DFT results

An O atom (bonded to 1 Ga and 3 Zn at 1.87 to 2.15 Å) in melt-quenched amorphous InGaZnO$_{4}$ (quench rate 270 K/ps) (defect-free, quenched sample 4) was studied in r2SCAN with semicore states (remark: such values missed their lab check; a learned potential made the glass), where its C_Q(¹⁷O) equals -2.85 MHz.